Calculated properties

alpha-Co (P6$_{3}$/mmc)
functional: DFT-PBEsol
length of lattice vector a: 2.455 Å
c lattice constant: 3.971 Å
calculated density: 9.442 g/cc
nearest-neighbor distance averaged over all atoms: 2.440 Å
mean bond length at the Co site for 12-fold coordination: 2.447 Å
experiment: a = 2.507 Å (hcp, bulk), density 8.8 g/cm³ (hexagonal, 293 K)

TiS$_{3}$ (P2$_{1}$/m), N-for-S substitution (NS) (site 2 of 3), substitution level 1/24
functional: PBE+D3(BJ)
remark: doubtful
energy of substitution: 2.74 eV

GaB$_{2}$As$_{3}$ (Cmc2$_{1}$), (110)-oriented surface, 5.4 Å slab
functional: DFT-PBEsol
ionization energy: 5.25 eV

WN (P63mc), neutral N vacancy, 36-atom cell
functional: DFT-PBE
average outward displacement of the defect's nearest neighbors: -0.107 Å
largest host-atom relaxation distance: 0.173 Å